- AsMo (No. 109): rev-vdW-DF2 softest optical mode frequency at q = 0 (negative if unstable) 119.8 cm⁻¹
- Bi<sub>2</sub>Na<sub>2</sub>S<sub>3</sub>Se (No. 44), -1.6% uniaxial strain along [001]: LDA (remark: doubtful: the k-points may have missed a band edge, or a crossing of bands) theoretical direct band gap 0.616 eV
- SSeW, freestanding sheet, +4% uniaxial strain along a shortest lattice vector, other dimensions held: PBEsol electron affinity 3.93 eV
- AsBi<sub>2</sub>Se<sub>3</sub> (No. 156), on the lattice of Bi2SbSe3: PBE theoretical energy band gap 0.00 eV